Computed values

Task: estimate the r2SCAN+U result for Cr₂O₆Pd (P4₂/mnm, tetragonal).
Answer: formation energy from the elements -1.6 eV atom⁻¹

Q: What does r2SCAN+rVV10 give for F₃GeLi (R3m, rhombohedral)?
A: The magnetization M is 0.0 μ_B/atom.

Task: estimate the r²SCAN result for CdCu₂GeS₃Se (Cm, monoclinic).
Answer: a-axis lattice thermal conductivity at 300 K (r2SCAN, phonon BTE) 4.82 W/(m·K), κ_L along b at 300 K (r2SCAN, phonon BTE) 4.47 W/(m·K), r2SCAN BTE lattice thermal conductivity along c at 300 K 3.93 W/(m·K), MFP below which phonons contribute 50% of κ_lat at 300 K (r²SCAN, BTE) 130.8 nm, lattice contribution to the thermal conductivity at 300 K (directional average, single isotope per element, r2SCAN + BTE) 4.25 W/(m·K) and τ_4ph⁻¹/τ_tot⁻¹ for heat-carrying modes (r2SCAN-BTE, T = 300 K) 15.1 %

Q: What does HSE06 give for ScInTe3 (R3m)?
A: The formation energy from the elements is -0.9 eV atom⁻¹.

Task: estimate the r²SCAN result for Be₂MgSe₃ (Cmc2₁, orthorhombic) (temperature: 300).
Answer: LTC in the direction of easiest heat flow at 300 K from the phonon Boltzmann equation at the r2SCAN level 20.87 W/(m·K), lattice contribution to the thermal conductivity at 300 K (directional average, single isotope per element, r2SCAN + BTE) 22.34 W/(m·K), τ_4ph⁻¹/τ_tot⁻¹ for heat-carrying modes (r2SCAN-BTE, T = 300 K) 6.5 %, MFP below which phonons contribute 50% of κ_lat at 300 K (r²SCAN, BTE) 181.9 nm, a-axis lattice thermal conductivity at 300 K (r2SCAN, phonon BTE) 18.26 W/(m·K) and κ_L along b at 300 K (r2SCAN, phonon BTE) 20.83 W/(m·K)

Task: estimate the r2SCAN with independent particles and HSE06's gap, at 589 nm result for GeKS₄Y (P2₁, monoclinic).
Answer: double refraction at 589 nm (if that is longer than the direct-gap wavelength) 0.127 and refractive index at 589 nm (for photon energies below the direct gap) 2.26

Task: estimate the r²SCAN result for AlCo₂U₂ (P4/mbm, tetragonal).
Answer: shear modulus of elasticity 33 GPa and Young's modulus 91 GPa

Q: What does r2SCAN+rVV10, with HSE06's ε∞ give for Ba₃NbO₆ (P1, triclinic)?
A: The low-frequency dielectric constant is 21.

Task: estimate the r²SCAN result for MgNi₄Ti₃ (R-3m, rhombohedral).
Answer: current spin polarisation (positive for majority spin) 0.00 %, minimum plasma energy ħω_p over all directions 2.31 eV, maximum directional plasma frequency ω_p,max 3.18 eV, ρλ product 15.8 10⁻¹⁶ Ω m², resistivity–mean free path product along the most favorable axis 13.5 10⁻¹⁶ Ω m² and resistivity times electron mean free path along the axis where the product is largest 24.0 10⁻¹⁶ Ω m²

Task: estimate the HSE06 result for Cd2SiO4 (Pnma).
Answer: ε_∞ 2.89, frequency of the lowest Γ-point optical mode 44 cm⁻¹ and max. Gamma-point phonon frequency (incl. LO/TO splitting) 997 cm⁻¹

Q: What does r2SCAN+rVV10 give for BCsP₂Rb₂ (C2/c, monoclinic)?
A: The theoretical density is 3.14 g cm⁻³, the ΔE vs. competing phases is 1 meV/atom and the cohesive energy (E_coh) is 3.20 eV atom⁻¹.

Task: estimate the r2SCAN+U result for hexagonal CoO (remark: without scattering by spins).
Answer: BTE-calculated LTC along the a axis at 300 K using r2SCAN+U 52.73 W/(m·K), r2SCAN+U phonon thermal conductivity in the b direction at 300 K from the Boltzmann transport equation 52.73 W/(m·K), lattice thermal conductivity along the c axis at 300 K (BTE, r2SCAN+U) 59.91 W/(m·K), maximum directional κ_L at 300 K from the r2SCAN+U phonon Boltzmann transport equation 59.91 W/(m·K) and orientation-averaged κ_ph at 300 K with all elements monoisotopic (Boltzmann transport, r2SCAN with a Hubbard U correction) 55.15 W/(m·K)

Q: What does phonons alone in r2SCAN, at 300 K give for Zr5N2 (C2/m)?
A: The mean free path of conduction electrons at 300 K with the r2SCAN meta-GGA is 1.5 nm.

Q: What does HSEsol give for Ag2HgSnTeS3 (P1)?
A: The calculated band gap is 0.9 eV.

Q: What does a photodiode's simulation (drift-diffusion, with HSE06's gap and AMSET on r2SCAN's bands) give for Cd₂InNaS₄ (Pmn2₁, orthorhombic) (wavelength: 213, thickness: 1000, diameter: 30, bias: 2, gap: HSE06, bands: semilocal)?
A: The QE at 213 nm is 100 % and the saturation current density J_sat is 1096.8 A/cm².

Task: estimate the r2SCAN+rVV10 result for Bi₂Ni₃S₂ (C2/m, monoclinic).
Answer: magnetization M 0.0 μ_B/atom

Q: What does r²SCAN give for a (100) slab of HgMg₄S₅ (Cmc2₁, orthorhombic)?
A: The surface energy γ is 0.5 J m-2.

Task: estimate the Boltzmann equation in the hybrid HSE06 result for As₂NiO₆ (P-31m, trigonal).
Answer: κ_C/(κ_P + κ_C) at 300 K (phonon BTE, HSE06) 1.00 % and mean fractional phonon linewidth ⟨Γ/ω⟩ at T = 300 K from HSE06 0.9 %

Task: estimate the r²SCAN result for N₅YZr₄ (I4/m, tetragonal).
Answer: r2SCAN resistivity of a square wire of width 8 nm at 300 K, including any spin-orbit correction 24.7 μΩ cm, Drude relaxation time at 300 K 5.29 fs, electrical resistivity due to phonon scattering at 77 K in the Ziman approximation, using r2SCAN with any correction for spin-orbit interaction 1.65 μΩ cm, Drude plasma frequency calculated with r2SCAN 7.08 eV, phonon-limited TCR at 300 K (r2SCAN, including any SOC correction) 0.430 % per K and maximum-to-minimum directional resistivity ratio from r2SCAN with any spin-orbit coupling correction 1.08

Q: What does linear response in r2SCAN give for AuDyTl₂ (I4/mmm, tetragonal)?
A: The electron-phonon interaction constant λ is 0.69.

Q: What does r²SCAN give for PtTh₃ (Pnma, orthorhombic)?
A: The formation energy from the elements is -0.6 eV atom⁻¹.

Task: estimate the r²SCAN result for Al₃Hf₃N (Fd-3m, cubic).
Answer: magnetization M 0.0 μ_B/atom

Task: estimate the r²SCAN result for AgCu₇ (Fm-3m, cubic).
Answer: compression modulus 152 GPa

Task: estimate the MPB, on r2SCAN with the gap of HSE06 result for Y3AlO6 (Cmc21).
Answer: minimum wavelength for anomalous GVD in a waveguide 567 nm